First-principles data

Compound; Symmetry; Theory; Mean electron effective mass [electron masses]
CuMo2SbO8; C2/c; r²SCAN; 2.20
MgZnZrO4; Imma; r²SCAN; 0.52
lithium bismuth tin chloride LiBiSnCl6; P-31c, #163; r2SCAN+rVV10; 0.98
B3I3O13Pb10; Cc, #9; r²SCAN; 0.50